Computed values

Compound & Symmetry & Functional & Shortest distance from W to its first shell of neighbours [Å] & Longest distance from W to its first shell of neighbours [Å] \\
\hline
ZrWGa6 & C2/m & DFT-PBE & 2.676 & 2.942 \\
monoclinic WHf₂SiO₈ & Pm, no. 6 & DFT-r2SCAN & 1.944 & 2.084 \\
monoclinic WReSnSe₆ & Cm, no. 8 & PBE+D3(BJ) & 2.534 & 2.629 \\
monoclinic ordered WS₀.₇₅Te₁.₂₅ & Pm, no. 6 & r²SCAN+D3(BJ) & 2.395 & 2.833 \\
W2Mo2SeTe7 & Pm & PBE+D3(BJ) & 2.529 & 2.853 \\
monoclinic ordered W₀.₅Mo₀.₅O₃ & P2₁, no. 4 & DFT-PBEsol & 1.769 & 2.138 \\